First-principles data

When Lu2Mg5O8 (space group I4/mmm) is calculated with r²SCAN, the ΔH_f is -3.1 eV per atom.
When NbRh5 (space group Cmmm) is calculated with r²SCAN, the bulk modulus is 270 GPa.
We ran r²SCAN on Ho2Hf2O7 (space group Fd-3m) and found that its bulk modulus is 187 GPa.
We ran r2SCAN+D4 on Sc6NbTe7I7 (space group P321) and found that its calculated VBM–CBM gap is 0.5 eV.
We ran r²SCAN on MgCuAl2GeAs3S2 (space group C222) and found that its ΔH_f is -0.6 eV per atom.
When the (11-1) facet of OsSi2 (space group C2/m) is calculated with r²SCAN, the workfunction is 4.9 eV.
We ran HSE on ZnGa4SnSi3O15 (space group P21/m) and found that its magnetic moment is 0.0 μB/atom.
We ran r²SCAN on the (110) surface of CaNb2O4 (space group Cmcm) and found that its surface energy σ is 0.9 J m-2.
We ran r2SCAN+rVV10 on In4Ga4(TeO6)3(AsO4)2 (space group R-3) and found that its magnetic moment is 0.0 μB/atom.
When Rb2GeS3 (space group C2/m) is calculated with r2SCAN+rVV10, the bulk modulus is 20 GPa.
We ran r2SCAN+U on TiCl4 (space group P21/c) and found that its ΔH_f is -1.7 eV per atom.
When the (11-21) facet of NaPb3SnV3O12 (space group P-3) is calculated with r²SCAN, the surface energy σ is 0.4 J m-2.